Formula	Symmetry	System	Functional	Result
VNiF	R3m	-2.25% equibiaxial strain in (0001)	LDA	near-Fermi-level density of states (DOS, window half-width ≈ 0.2 eV) 0.934 states/eV per atom; average electron speed at the Fermi level 2.687 10⁵ m/s
Al4C2Ge	R3m	P = 1.5 GPa	PBE	calculated bandgap 0.00 eV
W3MoN4	Pmm2	+1.6% biaxial strain in the (100) plane	PET-MAD-S 1.6 (machine-learned potential)	average volume per atom 10.3 Å³ per atom
PtNi2GeSi2	Pmm2	-	PBEsol	average volume per atom 12.9 Å³ per atom